Computed values

Within PBE+U, Ba2SnTiO6 (space group P4mm) (remark: doubtful: it includes the strain energy of another functional's geometry) is found to have an energy relative to the P4/mmm structure of -8.93 meV/atom.